We ran vdW-DF2 on Rh2CoBi in I4/mmm and found that its net moment is 0.5 μB/atom.
When RbCr5S8 in C2/m (+1.5% biaxial strain in the (001) plane) is calculated with DFT (r2SCAN), the net moment is 1.1 μB/atom.
We ran HSE12s on Pb2CoTeO6 in R-3 (+3.6% uniaxial strain along [0001]) and found that its net moment is 0.3 μB/atom.
When Ir2Co8NiPt in C2 is calculated with DFT (PBEsol), the net moment is 1.2 μB/atom.